Simulation summary

r2SCAN+rVV10 gives F-43m CdS (111)A with a P6_3/mmc Ru (0001) overlayer a shortest interatomic distance across the interface of 2.28 Å and an interfacial dipole shift of 0.96 eV. r2SCAN+rVV10 predicts that P-3c1 Mg4Nb2O9 (0001) with a Pm-3m ZrRu (111) overlayer has a shortest interatomic distance across the interface of 2.17 Å and an interfacial dipole shift of 2.27 eV. r2SCAN+rVV10 predicts that Fm-3m AcH2(110) on Imma Zn2SnO4(010) [spinel (110)] has a shortest interatomic distance across the interface of 2.17 Å and an interfacial dipole shift of -3.07 eV. r2SCAN+rVV10 predicts that F-43m AlSb (110) with an I4/mmm HfH2 (101) overlayer has a shortest interatomic distance across the interface of 2.19 Å and an interfacial dipole shift of -0.64 eV. r2SCAN+rVV10 gives P6_3mc CdS (10-10) with a P2_1/m MoTe2 (001) overlayer a shortest interatomic distance across the interface of 3.43 Å and an interfacial dipole shift of -0.49 eV. r2SCAN+rVV10 gives Fm-3m Pd(111) on P312 SrGeTeO6(0001) a shortest interatomic distance across the interface of 2.88 Å and an interfacial dipole shift of 1.19 eV. r2SCAN+rVV10 gives R-3m RbDyO2 (10-14) with a Fm-3m Ag (111) overlayer a shortest interatomic distance across the interface of 2.37 Å and an interfacial dipole shift of 2.18 eV. r2SCAN+rVV10 gives P4/nmm SnO (001) with a Cmce Ga (001) overlayer a shortest interatomic distance across the interface of 2.84 Å and an interfacial dipole shift of 0.35 eV. r2SCAN+rVV10 predicts that P4/nmm ThOTe (001) with a Fddd TiSi2 (010) overlayer has a shortest interatomic distance across the interface of 2.78 Å and an interfacial dipole shift of -0.18 eV. r2SCAN+rVV10 predicts that Imma SiB3 (010) with a Fm-3m Co (110) overlayer has a shortest interatomic distance across the interface of 2.08 Å and an interfacial dipole shift of 0.16 eV. r2SCAN+rVV10 predicts that P-3m1 Pd3P2S8 (0001) with a Pm-3n Mo3Ge (111) overlayer has a shortest interatomic distance across the interface of 2.32 Å and an interfacial dipole shift of -1.83 eV. r2SCAN+rVV10 gives P4/mmm TiAlN2(001) [rock salt (100)] on Pm-3m SrTiO3(100) a shortest interatomic distance across the interface of 1.91 Å and an interfacial dipole shift of -2.34 eV. r2SCAN+rVV10 predicts that Cmce Bi2TeO6 (111) with a R-3m Bi4Se3 (0001) overlayer has a shortest interatomic distance across the interface of 2.08 Å and an interfacial dipole shift of -0.13 eV. r2SCAN+rVV10 predicts that I-42d CuBSe2 (101) with a Pm-3m BaMoO3 (110) overlayer has a shortest interatomic distance across the interface of 1.32 Å and an interfacial dipole shift of -1.19 eV. r2SCAN+rVV10 gives R-3m CuAlO2 (01-12) with a Fm-3m Pt (110) overlayer a shortest interatomic distance across the interface of 2.17 Å and an interfacial dipole shift of 1.08 eV. r2SCAN+rVV10 gives P6_3mc GaN (10-10) with an Im-3m Mo (100) overlayer a shortest interatomic distance across the interface of 2.08 Å and an interfacial dipole shift of -0.61 eV. r2SCAN+rVV10 predicts that P3_121 GeO2 (10-10) with a Fm-3m ZrO2 (110) overlayer has a shortest interatomic distance across the interface of 1.71 Å and an interfacial dipole shift of -2.80 eV. r2SCAN+rVV10 predicts that Cmc2_1 BaMgF4 (010) with a Fm-3m La (110) overlayer has a shortest interatomic distance across the interface of 2.58 Å and an interfacial dipole shift of 0.82 eV. r2SCAN+rVV10 predicts that F-43m CdTe (110) with a Pm-3m LaSn3 (110) overlayer has a shortest interatomic distance across the interface of 2.82 Å and an interfacial dipole shift of -0.88 eV. r2SCAN+rVV10 gives Pbca HfO2 (001) with an I4/mmm VNi3 (001) overlayer a shortest interatomic distance across the interface of 1.87 Å and an interfacial dipole shift of -0.15 eV. r2SCAN+rVV10 predicts that R-3m Bi2Se3 (0001) with a R3m NiS (02-21) overlayer has a shortest interatomic distance across the interface of 2.32 Å and an interfacial dipole shift of 0.48 eV. r2SCAN+rVV10 gives P2/c InNbO4 (110) with a P6/mmm TaB2 (10-11) overlayer a shortest interatomic distance across the interface of 1.46 Å and an interfacial dipole shift of 0.38 eV. r2SCAN+rVV10 predicts that R-3m Bi2Se3 (0001) with a P4/nmm ZrSiSe (001) overlayer has a shortest interatomic distance across the interface of 3.54 Å and an interfacial dipole shift of -0.06 eV. r2SCAN+rVV10 gives I4_1/amd GdVO4 (110) with a Fd-3m PrMg2 (111) overlayer a shortest interatomic distance across the interface of 2.06 Å and an interfacial dipole shift of -1.35 eV. r2SCAN+rVV10 predicts that Cmc2_1 Si2N2O (110) with an Im-3m Nb (110) overlayer has a shortest interatomic distance across the interface of 2.16 Å and an interfacial dipole shift of 0.25 eV. r2SCAN+rVV10 gives P63/mmc Ti2AlN(0001) on P63/mmc MoS2(0001) a shortest interatomic distance across the interface of 2.38 Å and an interfacial dipole shift of -0.14 eV. r2SCAN+rVV10 predicts that P-4m2 AlInAs2 (100) [zincblende (110)] with an I4/mcm W5Si3 (110) overlayer has a shortest interatomic distance across the interface of 2.39 Å and an interfacial dipole shift of 0.29 eV. r2SCAN+rVV10 gives P-42_1m AgYTe2 (001) with a P-31m Ta2N (10-10) overlayer a shortest interatomic distance across the interface of 2.38 Å and an interfacial dipole shift of 0.29 eV. r2SCAN+rVV10 gives R-3m Sb2Te3 (0001) with a P6_3/mmc Ti3AlC2 (0001) overlayer a shortest interatomic distance across the interface of 2.62 Å and an interfacial dipole shift of 0.47 eV. r2SCAN+rVV10 predicts that I-42m Cu2WS4 (001) with a Pm-3m Pd3Sn (100) overlayer has a shortest interatomic distance across the interface of 2.46 Å and an interfacial dipole shift of 0.21 eV. r2SCAN+rVV10 predicts that Fm-3m Rb2PbCl6 (100) with an I4/mmm MoSi2 (001) overlayer has a shortest interatomic distance across the interface of 2.14 Å and an interfacial dipole shift of -0.48 eV. r2SCAN+rVV10 predicts that Pm-3m KMgH3 (110) with an I4/mmm MoSi2 (110) overlayer has a shortest interatomic distance across the interface of 1.80 Å and an interfacial dipole shift of 0.39 eV.